Computed values

Mg4In3Al (space group P4/mmm) by r²SCAN -> spectral width of the indefinite-permittivity range 0.00 eV, average interband ε₂ between 800 and 2500 nm 40
Tl3LaPu2Se6 (space group C2/m) by HSE06 -> computed lowest direct bandgap 2.10 eV
Cs2NaGdP2 (space group Ibam) by r2SCAN+rVV10 -> hydrostatic pressure coefficient of the energy gap -28.6 meV/GPa, computed volume deformation potential of the band gap aV 0.70 eV, computed slope of the minimum direct gap vs. ln(V/V0) 0.32 eV, relative change in magnetic moment per unit volumetric strain, (dM/M)/(dV/V) 0.01, bulk modulus B 24.6 GPa
Ho4NiB14 (space group P4/mnc) by r²SCAN -> worst-axis resistivity scaling figure of merit ρ0 × λ 48.2 ×10⁻¹⁶ Ω m²